[r2SCAN meta-GGA] Ta₂WSi₆ [C222]: N(E) within ~0.4 eV of EF = 0.258 states/eV per atom
[DFT (PBEsol)] ZrAlB4 [Pmmm], O substituting for B (site 1 of 2), 1 in 16: N(E) within ~0.4 eV of EF = 0.201 states/eV per atom